Relaxed structures from a DFT study of interstitial C near the interface of Al2O3 on 4H-SiC(0001)

They can include metastable forms and reference structures, such as a clean host or a free molecule. Learned potentials proposed many of the starting structures, and made any amorphous part.

A periodic cell (Al50C76H4O81Si75), relaxed in r2SCAN:
286
Lattice="11.0974 0 0 -0.4268 11.0892 0 0.2194 0.2714 24.2736" pbc="T T T"
C 8.197 0.775 0.097
C 0.158 0.126 0.168
C 10.34 3.088 0.214
C 7.317 3.726 0.233
C 4.331 4.485 0.245
C 6.51 6.668 0.22
C 0.449 8.202 0.181
C 5.209 1.497 0.301
C 2.309 2.335 0.269
C 3.474 7.519 0.289
C 8.7 8.915 0.253
C 5.606 9.603 0.271
C 2.659 10.335 0.266
C 1.315 5.226 0.383
C 9.476 5.971 0.428
Si 6.507 0.246 0.818
Si 0.532 1.87 0.776
Si 8.623 2.506 0.779
Si 4.775 6.213 0.806
Si 1.733 7.012 0.844
Si 6.921 8.404 0.824
Si 0.958 9.893 0.836
Si 9.063 10.691 0.785
Si 3.505 0.969 0.862
Si 5.619 3.251 0.863
Si 7.744 5.439 0.899
Si 2.675 4.039 0.991
Si 9.937 7.697 0.981
Si 3.933 9.197 0.993
Si 10.727 4.737 1.063
C 6.495 0.293 2.734
C 0.531 1.799 2.709
C 8.622 2.512 2.716
C 4.765 6.232 2.735
C 6.937 8.427 2.739
C 9.063 10.668 2.707
C 3.496 1.038 2.764
C 5.621 3.257 2.762
C 2.639 4.017 2.838
C 7.749 5.464 2.789
C 1.776 6.967 2.764
C 9.903 7.7 2.837
C 3.926 9.182 2.846
C 0.92 9.921 2.75
C 10.736 4.737 2.887
Si 1.787 0.552 3.377
Si 9.906 1.3 3.355
Si 6.915 2.02 3.367
Si 3.925 2.761 3.41
Si 0.935 3.501 3.438
Si 9.014 4.227 3.427
Si 6.035 4.987 3.396
Si 3.069 5.755 3.412
Si 8.186 7.195 3.415
Si 5.216 7.944 3.4
Si 2.204 8.692 3.413
Si 10.323 9.44 3.401
Si 7.35 10.161 3.364
Si 4.36 10.908 3.412
Si 0.086 6.477 3.455
C 1.778 0.553 5.285
C 9.894 1.298 5.272
C 6.903 2.028 5.278
C 3.916 2.769 5.306
C 0.928 3.502 5.322
C 9.023 4.241 5.317
C 6.037 4.993 5.297
C 3.061 5.741 5.311
C 0.077 6.47 5.336
C 8.18 7.204 5.31
C 5.202 7.945 5.303
C 2.2 8.686 5.311
C 10.314 9.435 5.298
C 7.336 10.161 5.275
C 4.345 10.91 5.305
Si 6.479 0.303 5.911
Si 3.483 1.045 5.92
Si 0.499 1.777 5.923
Si 8.601 2.517 5.92
Si 5.627 3.264 5.916
Si 2.637 4.007 5.928
Si 10.737 4.738 5.938
Si 7.746 5.481 5.93
Si 4.769 6.227 5.936
Si 1.781 6.964 5.949
Si 9.886 7.708 5.931
Si 6.903 8.441 5.929
Si 3.916 9.18 5.927
Si 0.923 9.919 5.926
Si 9.035 10.664 5.912
C 6.463 0.3 7.803
C 3.476 1.047 7.809
C 0.494 1.778 7.815
C 8.59 2.52 7.816
C 5.624 3.272 7.81
C 2.629 4.007 7.821
C 10.732 4.739 7.827
C 7.75 5.489 7.817
C 4.762 6.228 7.829
C 1.776 6.957 7.839
C 9.881 7.711 7.814
C 6.889 8.443 7.824
C 3.905 9.181 7.83
C 0.921 9.911 7.819
C 9.025 10.664 7.806
Si 8.157 0.791 8.439
Si 5.188 1.543 8.423
Si 2.203 2.28 8.441
Si 10.3 3.005 8.436
Si 4.339 4.5 8.443
Si 8.595 8.938 8.449
Si 10.738 11.138 8.441
Si 7.326 3.778 8.458
Si 1.342 5.229 8.461
Si 9.455 5.99 8.453
Si 6.474 6.714 8.466
Si 3.48 7.458 8.469
Si 0.488 8.185 8.46
Si 5.611 9.672 8.471
Si 2.621 10.417 8.457
C 8.131 0.785 10.34
C 5.179 1.558 10.299
C 10.281 2.993 10.322
C 4.331 4.496 10.343
C 9.464 6.005 10.333
C 8.583 8.944 10.332
C 10.735 11.124 10.334
C 2.2 2.288 10.353
C 7.328 3.797 10.385
C 1.331 5.214 10.372
C 6.474 6.71 10.357
C 3.465 7.456 10.376
C 0.489 8.172 10.364
C 5.594 9.673 10.392
C 2.611 10.429 10.367
Si 0.481 1.771 10.912
Si 8.567 2.502 10.899
Si 5.62 3.273 10.926
Si 2.624 4.01 10.942
Si 9.006 10.66 10.926
Si 6.415 0.319 10.987
Si 3.484 1.072 10.951
Si 10.694 4.729 10.96
Si 7.791 5.543 11.045
Si 4.77 6.226 10.961
Si 1.758 6.928 10.976
Si 9.863 7.727 10.98
Si 6.881 8.432 11.01
Si 3.884 9.184 10.983
Si 0.91 9.89 10.975
H 0.507 1.734 12.392
O 10.571 4.652 12.548
H 4.736 6.188 12.454
O 6.201 0.446 12.635
O 3.602 1.169 12.628
O 8.447 2.416 12.565
O 5.59 3.195 12.604
O 2.749 4.026 12.628
O 1.828 6.876 12.648
O 9.744 7.897 12.64
O 6.912 8.296 12.61
O 3.761 9.304 12.636
O 0.879 9.691 12.631
O 9.079 10.735 12.567
O 8.004 5.694 12.686
Al 3.988 2.92 13.542
Al 4.246 10.893 13.511
Al 8.097 7.428 13.575
Al 6.881 2.278 13.692
Al 9.312 4.119 13.664
Al 2.001 8.507 13.698
Al 10.146 9.428 13.726
Al 9.545 1.05 13.777
Al 2.514 5.447 13.919
O 10.286 2.636 14.195
O 10.452 11.116 14.466
O 7.939 1.008 14.631
O 5.024 1.878 14.618
O 7.678 3.732 14.555
O 2.691 10.158 14.632
O 3.871 4.399 14.729
O 2.843 7.109 14.748
O 8.684 8.886 14.653
O 0.463 8.753 14.83
O 1.988 1.684 14.945
Al 1.073 11.053 14.894
O 1.214 4.588 14.967
Al 0.676 2.828 15.089
O 9.676 5.272 15.064
O 5.163 10.402 15.111
O 7.528 6.827 15.24
Al 7.777 5.116 15.666
Al 6.627 11.188 15.808
Al 0.07 5.55 15.941
Al 3.833 9.63 16.068
Al 8.105 8.358 16.248
Al 4.625 1.456 16.271
Al 4.335 4.439 16.424
Al 2.857 7.204 16.503
O 10.946 2.401 16.695
O 6.122 4.395 16.66
O 0.995 6.874 16.724
Al 0.384 8.64 16.676
O 0.584 10.669 16.674
O 4.54 8.004 16.811
O 6.292 1.412 16.855
O 2.32 8.912 16.915
O 7.318 10.025 16.95
O 3.479 11.14 17.026
O 9.684 8.428 17.146
O 3.941 2.835 17.176
O 8.625 4.891 17.282
O 3.191 5.585 17.281
Al 0.265 0.952 17.557
Al 6.819 2.977 17.575
O 0.128 4.781 17.593
Al 9.893 3.557 17.694
O 7.258 7.389 17.747
O 8.466 2.443 17.893
Al 1.994 10.543 17.871
Al 5.572 7.683 18.225
Al 1.66 5.395 18.325
O 1.807 1.17 18.396
Al 8.455 6.241 18.381
Al 3.095 2.331 18.643
O 0.496 8.972 18.665
Al 7.002 10.279 18.73
O 10.286 0.327 18.835
Al 9.848 8.674 18.979
O 5.517 9.367 18.979
O 2.116 3.754 19.133
O 6.168 3.405 19.241
O 9.742 6.947 19.344
Al 8.957 1.574 19.412
O 10.299 2.883 19.358
O 2.55 10.116 19.442
O 7.202 0.814 19.513
O 5.359 6.324 19.488
O 8.21 9.325 19.568
O 1.582 6.54 19.715
O 8.056 5.313 19.814
O 4.136 1.54 19.881
Al 1.773 8.439 19.859
Al 6.39 4.988 20.011
O 3.556 8.07 20.048
Al 4.13 9.748 19.989
Al 0.729 3.182 20.094
Al 5.88 2.086 20.415
Al 10.367 11.051 20.582
Al 9.375 6.142 20.946
O 10.168 9.326 20.892
Al 4.39 6.902 20.963
O 9.41 0.954 21.096
O 1.417 2.029 21.235
O 0.454 4.486 21.154
Al 8.401 9.081 21.428
Al 1.422 5.969 21.478
Al 3.267 1.895 21.59
O 4.71 3.025 21.6
O 8.206 7.308 21.642
O 1.546 8.798 21.645
C 1.166 0.617 21.735
O 7.213 2.286 21.75
O 3.352 5.639 21.659
O 4.316 10.272 21.657
O 6.384 5.101 21.836
O 10.881 6.839 21.781
O 5.691 7.813 21.781
O 2.48 0.294 21.981
O 7.11 10.225 21.98
O 9.156 4.655 22.079
Al 8.166 0.818 22.374
Al -0.052 8.494 22.49
Al 7.596 3.884 22.556
Al 6.833 6.736 22.564
Al 5.562 9.439 22.637
Al 4.056 4.293 22.686
Al 2.764 9.783 22.666
Al 10.788 4.305 22.774
O 0.306 0.406 22.861
O 2.874 2.891 23.114
O 9.321 9.112 23.091
O 1.222 5.286 23.23
O 3.699 8.256 23.154
H 5.43 1.778 23.479
H 9.734 6.311 23.614

A periodic cell (Al50C76H4O81Si75), relaxed in r2SCAN:
286
Lattice="11.0974 0 0 -0.4268 11.0892 0 0.2194 0.2714 24.2736" pbc="T T T"
C 8.183 0.784 0.102
C 0.081 0.022 0.193
C 10.319 3.062 0.176
C 7.312 3.741 0.204
C 4.291 4.438 0.171
C 6.481 6.653 0.211
C 0.454 8.242 0.221
C 5.591 9.617 0.189
C 5.182 1.513 0.321
C 1.284 5.22 0.329
C 3.434 7.516 0.257
C 8.664 8.894 0.273
C 2.246 2.318 0.361
C 9.468 5.981 0.395
C 2.627 10.471 0.37
Si 6.489 0.26 0.797
Si 0.475 1.807 0.777
Si 8.605 2.507 0.769
Si 5.608 3.264 0.841
Si 4.738 6.183 0.755
Si 1.702 7.014 0.828
Si 6.889 8.39 0.805
Si 9.01 10.668 0.823
Si 7.735 5.448 0.881
Si 3.934 9.197 0.932
Si 0.908 9.897 0.928
Si 3.512 1.069 1.018
Si 2.64 4.043 0.975
Si 10.702 4.725 1.011
Si 9.927 7.698 0.974
C 6.475 0.286 2.722
C 0.495 1.771 2.712
C 8.603 2.51 2.707
C 5.607 3.262 2.748
C 4.738 6.219 2.701
C 6.906 8.424 2.721
C 9.031 10.653 2.732
C 2.619 4.017 2.828
C 10.719 4.726 2.849
C 7.738 5.464 2.772
C 1.755 6.955 2.751
C 9.889 7.693 2.833
C 3.902 9.186 2.798
C 0.92 9.919 2.802
C 3.486 1.056 2.855
Si 1.763 0.553 3.416
Si 9.877 1.289 3.366
Si 6.897 2.018 3.358
Si 3.917 2.786 3.436
Si 0.91 3.489 3.42
Si 9 4.223 3.413
Si 6.023 4.989 3.379
Si 3.047 5.749 3.402
Si 0.067 6.463 3.443
Si 8.168 7.193 3.401
Si 5.191 7.933 3.371
Si 2.193 8.675 3.413
Si 10.303 9.428 3.416
Si 7.323 10.152 3.368
Si 4.352 10.9 3.422
C 1.762 0.55 5.306
C 9.877 1.29 5.277
C 6.887 2.02 5.271
C 3.907 2.774 5.319
C 0.914 3.493 5.309
C 9.011 4.235 5.304
C 6.026 4.989 5.282
C 3.048 5.734 5.301
C 0.064 6.459 5.325
C 8.164 7.2 5.297
C 5.184 7.937 5.28
C 2.193 8.675 5.308
C 10.301 9.428 5.304
C 7.317 10.152 5.275
C 4.334 10.896 5.309
Si 6.467 0.295 5.915
Si 3.475 1.041 5.926
Si 0.483 1.774 5.93
Si 8.587 2.511 5.917
Si 5.619 3.263 5.917
Si 2.622 4.003 5.928
Si 10.725 4.729 5.931
Si 7.734 5.476 5.919
Si 4.755 6.22 5.925
Si 1.769 6.953 5.943
Si 9.873 7.698 5.925
Si 6.886 8.432 5.92
Si 3.905 9.168 5.928
Si 0.913 9.909 5.93
Si 9.018 10.656 5.915
C 6.454 0.291 7.805
C 3.471 1.039 7.811
C 0.485 1.772 7.816
C 8.58 2.512 7.811
C 5.619 3.264 7.808
C 2.62 3.998 7.818
C 10.724 4.729 7.819
C 7.742 5.482 7.805
C 4.754 6.219 7.818
C 1.766 6.946 7.83
C 9.873 7.701 7.805
C 6.879 8.433 7.813
C 3.896 9.17 7.827
C 0.916 9.901 7.818
C 9.014 10.656 7.804
Si 8.147 0.784 8.442
Si 5.183 1.535 8.429
Si 2.197 2.271 8.444
Si 10.289 2.996 8.436
Si 4.333 4.491 8.44
Si 9.447 5.981 8.443
Si 8.585 8.928 8.443
Si 10.729 11.129 8.438
Si 7.32 3.772 8.454
Si 1.335 5.22 8.457
Si 6.466 6.704 8.459
Si 3.472 7.446 8.463
Si 0.48 8.174 8.455
Si 5.603 9.658 8.469
Si 2.616 10.409 8.458
C 8.121 0.776 10.342
C 5.179 1.547 10.305
C 10.274 2.981 10.32
C 4.332 4.484 10.338
C 9.461 5.997 10.318
C 6.471 6.699 10.35
C 8.578 8.934 10.324
C 10.73 11.114 10.326
C 2.2 2.277 10.354
C 7.327 3.792 10.372
C 1.332 5.202 10.363
C 3.46 7.442 10.367
C 0.487 8.16 10.354
C 5.588 9.652 10.384
C 2.611 10.421 10.369
Si 0.479 1.759 10.909
Si 8.557 2.497 10.902
Si 5.626 3.263 10.923
Si 2.626 3.999 10.944
Si 10.694 4.722 10.943
Si 9 10.652 10.916
Si 6.405 0.293 10.995
Si 3.487 1.065 10.964
Si 7.791 5.535 11.037
Si 4.768 6.214 10.954
Si 1.754 6.915 10.972
Si 9.861 7.717 10.969
Si 6.88 8.418 11.01
Si 3.878 9.166 10.979
Si 0.907 9.879 10.964
H 0.516 1.711 12.384
H 4.736 6.182 12.447
O 10.586 4.662 12.527
O 6.174 0.357 12.632
O 3.619 1.163 12.646
O 8.426 2.432 12.565
O 5.615 3.192 12.599
O 2.77 4.013 12.625
O 1.833 6.867 12.64
O 9.75 7.893 12.628
O 6.924 8.282 12.611
O 3.74 9.271 12.638
O 0.88 9.68 12.615
O 9.074 10.729 12.555
O 8.01 5.689 12.672
Al 4.026 2.922 13.547
Al 4.233 10.856 13.508
Al 9.344 4.109 13.649
Al 8.121 7.414 13.57
Al 2.02 8.495 13.685
Al 10.156 9.44 13.696
Al 9.549 1.045 13.767
Al 6.897 2.347 13.754
Al 2.538 5.43 13.924
O 10.319 2.62 14.125
O 10.447 11.115 14.449
O 7.943 1.023 14.623
O 5.096 1.941 14.649
O 7.727 3.762 14.589
O 8.715 8.892 14.648
O 3.933 4.409 14.704
O 2.853 7.102 14.742
O 2.701 10.135 14.65
O 0.475 8.801 14.81
O 1.257 4.539 14.947
Al 1.051 11.002 14.931
O 1.993 1.626 14.959
O 9.745 5.244 15.024
Al 0.688 2.783 15.066
O 7.597 6.822 15.244
O 5.113 10.498 15.188
Al 7.916 5.135 15.721
Al 6.66 11.207 15.819
Al 0.121 5.486 15.95
Al 3.789 9.627 16.115
Al 8.113 8.39 16.235
Al 4.68 1.361 16.269
Al 4.432 4.395 16.388
Al 2.829 7.174 16.503
O 10.893 2.382 16.623
O 0.958 6.885 16.618
Al 0.353 8.596 16.634
O 6.217 4.393 16.735
O 0.519 10.623 16.694
O 4.513 8.021 16.801
O 6.346 1.393 16.904
O 7.364 10.026 16.918
O 2.291 8.886 16.961
O 4.003 2.792 17.126
O 3.436 11.096 17.128
O 3.256 5.535 17.221
O 9.674 8.359 17.239
O 8.892 5.107 17.295
Al 0.196 0.965 17.575
O 0.336 4.686 17.591
Al 6.802 2.957 17.688
Al 9.984 3.589 17.715
O 7.247 7.48 17.71
Al 1.841 10.437 17.949
O 8.481 2.629 18.044
Al 5.582 7.809 18.197
Al 1.878 5.163 18.344
Al 8.677 6.566 18.294
O 1.795 1.163 18.356
Al 3.227 2.17 18.595
O 9.656 11.224 18.586
Al 7.102 10.29 18.713
O 0.603 9.035 18.755
O 5.462 9.521 18.881
Al 9.905 9.101 19.08
O 10.544 2.693 19.223
O 2.326 3.606 19.216
O 6.131 3.503 19.332
O 4.632 1.282 19.427
Al 9.104 1.478 19.395
O 7.37 0.79 19.537
O 5.269 6.524 19.509
O 9.864 7.159 19.503
O 8.014 5.548 19.647
O 1.782 6.37 19.61
O 8.164 9.245 19.63
O 2.53 10.432 19.607
Al 4.306 10.599 19.7
Al 6.366 5.16 19.912
Al 0.859 3.121 20.126
Al 1.45 8.111 20.1
Al 5.859 2.142 20.48
O 3.233 8.246 20.58
Al 9.227 6.131 20.821
C 1.702 10.903 20.752
O 0.44 4.564 21.027
Al 4.335 7.013 21.045
O 10.197 9.656 20.964
O 9.608 1.146 21.169
Al 11.28 0.395 21.281
O 1.112 2.026 21.443
Al 8.533 9.133 21.441
O 4.604 10.367 21.435
O 4.439 2.656 21.534
Al 1.589 5.889 21.459
O 1.49 9.589 21.469
O 3.437 5.535 21.637
O 0.584 7.394 21.594
O 8.287 7.322 21.713
O 7.206 2.339 21.771
O 6.43 5.146 21.756
O 5.722 7.903 21.82
Al 2.812 1.365 22.029
O 9.202 4.689 21.988
O 7.312 10.341 21.973
Al 3.13 9.488 22.092
Al 8.28 0.934 22.35
Al 7.612 3.944 22.518
Al 5.804 9.611 22.502
Al 3.981 4.062 22.601
Al 6.842 6.776 22.559
Al 0.043 8.983 22.591
Al 10.843 4.151 22.662
O -0.028 11.006 23.024
O 3.529 8.098 23.096
O 9.314 9.056 23.137
O 2.76 2.771 23.2
O 1.182 5.238 23.169
O 2.846 10.998 23.172
H 5.321 1.766 23.502
H 9.73 6.324 23.58

A periodic cell (Al50C76H4O81Si75, charge -1, net moment 1 μB), relaxed in r2SCAN:
286
Lattice="11.0974 0 0 -0.4268 11.0892 0 0.2194 0.2714 24.2736" pbc="T T T"
C 8.211 0.73 0.131
C 2.343 2.285 0.163
C 10.354 3.045 0.19
C 7.34 3.691 0.237
C 4.344 4.445 0.204
C 6.52 6.629 0.249
C 0.452 8.149 0.2
C 2.628 10.284 0.248
C 5.225 1.45 0.285
C 3.448 7.439 0.304
C 8.703 8.883 0.269
C 5.609 9.56 0.279
C 0.107 0.043 0.421
C 1.322 5.177 0.378
C 9.48 5.933 0.437
Si 0.546 1.812 0.723
Si 6.513 0.208 0.822
Si 3.506 0.926 0.817
Si 8.642 2.47 0.78
Si 5.628 3.216 0.834
Si 4.774 6.162 0.797
Si 6.923 8.36 0.834
Si 2.689 3.986 0.937
Si 7.752 5.401 0.911
Si 1.725 6.952 0.88
Si 0.938 9.838 0.867
Si 9.046 10.641 0.853
Si 10.731 4.69 1.045
Si 9.936 7.655 0.985
Si 3.921 9.137 0.967
C 6.489 0.257 2.74
C 3.49 0.999 2.737
C 0.538 1.77 2.704
C 8.625 2.479 2.721
C 5.621 3.222 2.748
C 4.76 6.193 2.734
C 2.641 3.973 2.806
C 7.748 5.43 2.802
C 1.762 6.922 2.791
C 9.895 7.666 2.847
C 6.932 8.394 2.752
C 3.916 9.14 2.832
C 0.922 9.87 2.786
C 9.039 10.626 2.765
C 10.734 4.7 2.88
Si 1.784 0.517 3.369
Si 9.909 1.268 3.359
Si 6.912 1.988 3.362
Si 3.922 2.723 3.388
Si 0.938 3.468 3.425
Si 9.015 4.193 3.429
Si 6.031 4.952 3.392
Si 3.063 5.71 3.403
Si 8.179 7.162 3.424
Si 5.208 7.906 3.394
Si 2.201 8.647 3.426
Si 10.316 9.402 3.421
Si 7.333 10.126 3.39
Si 4.349 10.872 3.397
Si 0.074 6.437 3.462
C 1.77 0.528 5.285
C 9.888 1.275 5.28
C 6.895 2.003 5.279
C 3.908 2.741 5.295
C 0.922 3.479 5.318
C 9.016 4.217 5.322
C 6.028 4.966 5.298
C 3.053 5.709 5.309
C 0.065 6.443 5.345
C 8.169 7.18 5.321
C 5.192 7.918 5.304
C 2.196 8.656 5.324
C 10.305 9.408 5.315
C 7.32 10.135 5.296
C 4.332 10.883 5.299
Si 6.464 0.28 5.915
Si 3.474 1.021 5.916
Si 0.493 1.756 5.922
Si 8.592 2.494 5.922
Si 5.615 3.24 5.913
Si 2.629 3.979 5.925
Si 10.729 4.713 5.94
Si 7.736 5.456 5.933
Si 4.758 6.201 5.935
Si 9.875 7.683 5.941
Si 6.889 8.416 5.939
Si 3.908 9.156 5.931
Si 0.917 9.895 5.929
Si 9.024 10.642 5.918
Si 1.773 6.936 5.952
C 6.447 0.287 7.81
C 3.463 1.032 7.809
C 0.481 1.764 7.816
C 8.574 2.506 7.821
C 5.607 3.257 7.81
C 2.616 3.991 7.821
C 10.719 4.724 7.83
C 7.735 5.473 7.822
C 4.748 6.213 7.832
C 1.765 6.941 7.844
C 9.868 7.696 7.823
C 6.875 8.429 7.835
C 3.894 9.168 7.836
C 0.91 9.896 7.824
C 9.011 10.65 7.812
Si 8.143 0.778 8.444
Si 5.173 1.532 8.428
Si 2.188 2.267 8.443
Si 10.285 2.993 8.438
Si 4.323 4.486 8.448
Si 10.725 11.126 8.443
Si 7.306 3.764 8.463
Si 1.328 5.216 8.464
Si 9.44 5.976 8.456
Si 6.459 6.7 8.472
Si 3.468 7.446 8.476
Si 0.476 8.171 8.465
Si 8.582 8.927 8.456
Si 5.596 9.661 8.482
Si 2.609 10.404 8.46
C 8.115 0.782 10.344
C 5.159 1.555 10.302
C 10.262 2.992 10.324
C 4.307 4.493 10.348
C 9.443 6.003 10.334
C 8.57 8.943 10.339
C 10.719 11.121 10.336
C 2.18 2.285 10.354
C 7.299 3.792 10.391
C 1.311 5.214 10.374
C 6.456 6.707 10.364
C 3.452 7.457 10.387
C 0.475 8.168 10.369
C 5.579 9.672 10.406
C 2.597 10.424 10.369
Si 0.461 1.769 10.911
Si 8.546 2.503 10.899
Si 5.585 3.269 10.949
Si 8.992 10.661 10.938
Si 6.399 0.324 10.995
Si 3.466 1.069 10.954
Si 2.598 4.009 10.953
Si 10.674 4.731 10.963
Si 7.771 5.539 11.046
Si 4.752 6.22 10.968
Si 1.744 6.927 10.985
Si 9.848 7.726 10.988
Si 6.869 8.431 11.016
Si 3.868 9.187 11.005
Si 0.897 9.889 10.973
H 0.473 1.743 12.392
O 10.539 4.674 12.549
H 4.721 6.183 12.461
O 6.188 0.475 12.64
O 3.572 1.168 12.625
O 8.424 2.43 12.558
O 5.523 3.191 12.62
O 2.69 4.039 12.631
O 9.739 7.909 12.644
O 6.909 8.303 12.614
O 0.872 9.703 12.63
O 9.077 10.757 12.576
O 7.993 5.69 12.687
O 1.823 6.891 12.657
O 3.735 9.328 12.659
Al 3.867 2.902 13.601
Al 9.227 4.202 13.649
Al 8.1 7.469 13.599
Al 4.244 10.95 13.551
Al 6.842 2.297 13.688
Al 2.022 8.569 13.708
Al 10.179 9.457 13.74
Al 9.547 1.11 13.764
Al 2.492 5.525 13.918
O 10.236 2.72 14.207
O 10.501 11.187 14.428
O 7.61 3.769 14.529
O 7.948 1.046 14.615
O 4.975 1.877 14.641
O 2.705 10.279 14.636
O 3.795 4.444 14.72
O 2.878 7.206 14.741
O 8.713 8.91 14.664
O 2.001 1.882 14.804
O 0.468 8.728 14.826
O 1.126 4.754 14.948
Al 1.126 11.233 14.853
Al 0.647 2.985 15.044
O 9.537 5.407 15.02
O 5.225 10.439 15.107
O 7.434 6.909 15.235
Al 7.61 5.178 15.628
Al 7.087 0.179 15.836
Al -0.062 5.745 15.848
Al 3.904 9.727 16.093
Al 8.092 8.403 16.267
Al 4.728 1.605 16.365
Al 4.291 4.573 16.406
Al 2.942 7.321 16.498
O 6.048 4.489 16.57
O 0.633 10.764 16.613
O 11.039 2.533 16.673
O 1.038 6.953 16.744
Al 0.424 8.749 16.678
O 6.408 1.574 16.846
O 4.594 8.137 16.86
O 2.357 9.021 16.897
O 7.361 10.085 16.953
O 3.587 11.24 17.026
O 9.712 8.446 17.117
O 3.946 2.97 17.18
O 3.21 5.733 17.247
O 8.35 4.766 17.284
Al 0.299 1.043 17.514
Al 7.034 3.197 17.54
O 10.84 5.118 17.501
Al 9.958 3.596 17.724
O 7.263 7.435 17.781
Al 2.076 10.693 17.828
O 8.615 2.424 17.896
O 1.874 1.288 18.234
Al 1.405 5.706 18.173
Al 5.57 7.807 18.339
Al 8.426 6.201 18.369
Al 2.817 2.74 18.477
O 1.671 4.032 18.615
O 0.505 9.028 18.645
Al 7.094 10.336 18.743
O 10.4 0.34 18.812
Al 9.878 8.637 18.948
O 5.573 9.516 19.055
O 6.287 3.416 19.213
O 9.734 6.93 19.324
Al 9.141 1.601 19.434
O 10.461 2.892 19.366
O 2.542 10.249 19.424
O 7.461 0.854 19.513
O 5.396 6.398 19.569
O 8.284 9.34 19.558
O 1.589 6.692 19.691
O 8.061 5.322 19.838
Al 1.858 8.563 19.835
O 3.637 8.258 20.044
Al 4.186 10.165 20.047
Al 0.968 3.201 20.108
Al 6.376 4.992 20.064
O 2.741 2.691 20.214
O 4.83 0.933 20.262
Al 6.216 2.025 20.385
Al 10.443 10.97 20.52
Al 9.399 6.148 20.949
O 10.211 9.281 20.905
Al 4.367 7.038 21.002
O 9.536 0.841 21.137
O 0.572 4.511 21.12
Al 3.664 1.858 21.426
Al 1.478 6.002 21.438
Al 8.449 9.099 21.416
C 1.241 0.775 21.48
O 4.979 3.09 21.544
O 0.821 1.976 21.576
O 3.389 5.657 21.597
O 1.525 8.904 21.623
O 8.241 7.334 21.667
O 7.447 2.303 21.754
O 10.92 6.838 21.777
O 4.255 10.146 21.841
O 2.442 0.487 21.851
O 6.483 5.133 21.881
O 5.696 7.846 21.894
O 7.157 10.256 21.965
O 9.252 4.655 22.07
Al 8.293 0.811 22.399
Al -0.028 8.471 22.49
Al 7.686 3.908 22.558
Al 4.111 4.272 22.591
Al 6.865 6.753 22.591
Al 5.664 9.5 22.634
Al 10.89 4.221 22.713
Al 2.765 9.654 22.708
O 2.983 2.828 23.005
O 9.359 9.174 23.105
O 1.258 5.26 23.222
O 3.466 8.02 23.156
H 5.471 1.738 23.462
H 9.741 6.257 23.624
